## HgSnS₂ (P4̄m2, tetragonal)
HSE06 hybrid DFT results
remark: doubtful: the step to a band edge, which was taken from another method's bands, may not hold here
calculated bandgap energy: 0.59 eV

## SnPbTe₂ (Pmma, orthorhombic), +1% isotropic strain within the (001) plane
LAK results
remark: doubtful
D(E) averaged from about 0.2 eV below to about 0.2 eV above EF: 0.060 states/eV per atom

## Al₃YO₆ (C2/m, monoclinic), -0.75% isotropic strain within the (001) plane
MACE-MPA-0 (machine-learned potential) results
strain energy Es: 1.369 meV atom⁻¹
average in-plane normal stress (+ tensile, − compressive): -2.527 GPa

## InTaScC (P3m1, trigonal), 33% unlike-species pairs, P3m1 ordering
DFT (PBE) results
remark: doubtful: it includes the strain energy of another functional's geometry
E_form: -0.58 eV atom⁻¹

## ZrHfS₃Se (P3m1, trigonal), +3.6% isotropic strain within the (0001) plane
PBE+D3(BJ) results
remark: without LO-TO splitting
highest phonon wavenumber at q = 0 (without LO–TO splitting): 307 cm⁻¹

## Si2C3 (I-4m2), -1.2% uniaxial strain along [001]
LAK results
effective mass of electrons: 0.38 mₑ

## ZrHf₄N₅ (Immm, orthorhombic), +1.5% isotropic strain within the (001) plane
PET-OMAD-S (machine-learned potential) results
strain energy Es: 8.117 meV atom⁻¹
average in-plane normal stress (+ tensile, − compressive): 7.214 GPa

## Co7Rh (Amm2)
MACE-MPA-0 (machine-learned potential) results
minimum optical phonon frequency ω_min at the Γ point (imaginary modes negative): 120.2 cm⁻¹

## AuPt (Imma, orthorhombic)
DFT (PBEsol) results
remark: doubtful
energy relative to the ordered R3̄m structure: 28.36 meV atom⁻¹

## AlBAs₂ (P3̄m1, trigonal)
r²SCAN+rVV10 results
density ρ: 4.914 g/cm³
⟨dNN⟩: 2.306 angstrom
length of lattice vector a: 3.295 angstrom
c: 13.48 angstrom
average first-shell bond length around the As site: 2.653 angstrom

## zinc-blende iron mononitride, -1.2% isotropic strain within the (001) plane
PET-MAD-S 1.6 (machine-learned potential) results
strain energy Es: 2.216 meV atom⁻¹
average in-plane normal stress (+ tensile, − compressive): -3.394 GPa

## Pb₂BiKO₆ (I4̄2m, tetragonal)
r²SCAN+rVV10 results
mean atomic volume: 14.5 Å³/atom

## AlGa₃In₄N₈ (Pm, monoclinic), +2% (001) biaxial strain, out-of-plane dimension fixed
DFT (PBE) results
effective mass of electrons: 0.06 mₑ

## GaIn₂ScO₆ (R3, rhombohedral)
DFT (PBEsol) results
length of lattice vector a: 5.324 angstrom
c: 14.20 angstrom
density ρ: 6.294 g/cm³
⟨dNN⟩: 2.029 angstrom
d_min(Sc–first shell): 2.049 angstrom
maximum distance from Sc to its first-shell neighbors: 2.179 angstrom

## Mn₁₃Lu₄C₄ (Cmmm, orthorhombic)
DFT (PBE) results
length of lattice vector a: 11.92 angstrom
unit cell dimension b: 12.52 angstrom
c: 3.820 angstrom

## wurtzite BeTe (P63mc), -3.6% biaxial strain in the (0001) plane, other dimensions held
GLLB-SC results
calculated smallest direct gap: 4.137 eV
experiment: unstrained BeTe (zinc blende, F-43m): smallest direct gap = 4.1 eV (300 K, optical reflection)

## MoNbSe₄, freestanding sheet
RPBE results
E_vac − EF: 5.48 eV

## InTlI₂ (P4/mmm, tetragonal)
DFT (PBEsol) results
calculated bandgap energy: 0.81 eV

## chalcopyrite SnMgAs₂ (I4̄2d, tetragonal)
PW91 results
mean atomic volume: 28.5 Å³/atom

## RbGeI₃ (rubidium germanium iodide) (Pm3̄m, cubic), cell parameters taken from CsGeI₃
DFT (PBEsol) results
remark: doubtful: the gap is so narrow that the bands may be inverted
effective mass of electrons: 0.06 mₑ

## PtTiSe₄ (P2/m, monoclinic)
DFT-LDA results
remark: doubtful: it includes the strain energy of another functional's geometry
E_form: -0.68 eV atom⁻¹

## α-iron, at p = 4 GPa
DFT (PBE) results
D(E) averaged from about 0.2 eV below to about 0.2 eV above EF: 0.939 states/eV per atom
Fermi velocity averaged over the Fermi surface: 3.986 10⁵ m/s
spin polarization near EF: 47.21 %
largest single-site spin moment (m_max): 2.256 Bohr magnetons
Drude plasma energy ħω_p averaged over directions: 6.698 eV
direction-averaged resistivity scaling figure of merit (ρ0λ): 5.452 10⁻¹⁶ Ω m²
experiment: Fe (Im-3m) at ambient pressure: ordered moment = 2.2 μB (for Fe, polarized neutron diffraction), plasma energy = 4.1 eV

## MnSe (manganese(II) selenide) (R3̄m, rhombohedral), +2% (112̄0) biaxial strain, out-of-plane dimension fixed
HSEsol results
net magnetization: 0.00 μB per atom

## AlGa3P4 (P-43m)
r2SCAN meta-GGA results
remark: without LO-TO splitting
highest phonon wavenumber at q = 0 (without LO–TO splitting): 434 cm⁻¹